Calculated properties

| Crystal | Space group | Case | Functional | Remark | ΔE relative to the Imm2 configuration [meV atom⁻¹] |
|---|---|---|---|---|---|
| ordered Ba2.5Sr1.5CaZn | #107 | I4mm ordering, 53% unlike pairs | MS-B86bl | doubtful: it includes the strain energy of another functional's geometry | 9.330 |
| ordered PbSe0.75Te0.25 | #13 | - | PBEsol | - | -10.04 |
| Hg3S2Te | #9 | chemically ordered, P1 | r2SCAN | - | -2.156 |
| Ti4MoGeSi2 | #63 | - | HSE06 | doubtful: it includes the strain energy of another functional's geometry | -61.91 |
| Y2Sc2InN5 | Immm | - | WC | doubtful: it includes the strain energy of another functional's geometry | 4.914 |
| ordered Mg0.2Cd0.4Zn0.4O | #1 | chemically ordered, Cm | SevenNet-l3i5+D3(BJ) (machine-learned potential) | - | 6.379 |
| ordered La2PtPdAs1.5P0.5 | #25 | - | HSE06 | doubtful: it includes the strain energy of another functional's geometry | 0.193 |
| SnSc2Se2Te2 | #1 | - | revTPSS | doubtful: it includes the strain energy of another functional's geometry | 11.97 |
| CsRbCd2SbAs | P4mm | - | HSE06 | - | 5.526 |
| UCo2Ni2In | P-4m2 | - | LDA | doubtful: it includes the strain energy of another functional's geometry | -3.273 |
| Na3BrI2 | P1 | P1 order with 50% unlike pairs | r2SCAN | doubtful: it includes the strain energy of another functional's geometry | 1.970 |
| SrMg2Ti2O7 | #1 | Cm ordering, 67% unlike pairs | AM05 | doubtful: it includes the strain energy of another functional's geometry | 116.1 |
| Sn3SSeTe | C2/m | C2 order with 57% unlike pairs | optB88-vdW | doubtful: the cell's symmetry or starting geometry may have kept it from a lower structure | 0.363 |
| monoclinic Cu2GeS3 | - | - | AM05 | doubtful: it includes the strain energy of another functional's geometry | -0.239 |
| YSc2In2N5 | #71 | - | r2SCAN | - | 10.52 |
| MgHg2S3 | Cc | - | LDA | doubtful: it includes the strain energy of another functional's geometry | 0.313 |
| SbAs | #51 | Pmma ordering, 33% unlike pairs | LDA | doubtful: it includes the strain energy of another functional's geometry | 81.51 |
| SrPbHf2O6 | Pmma | Pmma order with 67% unlike pairs | HSE06 | doubtful: it includes the strain energy of another functional's geometry | 1.092 |
| SnPb2STe2 | #12 | chemically ordered, Immm | HSE06 | - | 9.757 |
| Cu2SiSe3 | #8 | Cm ordering, 56% unlike pairs | PBEsol | - | 0.000 |
| Ag2GeS3 | Cc | - | WC | doubtful: it includes the strain energy of another functional's geometry | -14.56 |
| LiGe2P3 | #9 | - | PBEsol+D3(BJ) | doubtful: it includes the strain energy of another functional's geometry | -7.250 |
| NiSi2P3 | #8 | chemically ordered, Cm | r²SCAN+rVV10 | doubtful: it includes the strain energy of another functional's geometry | 54.27 |
| Ti3Pt2NiSi3 | Cc | - | revTPSS | doubtful: it includes the strain energy of another functional's geometry | 0.266 |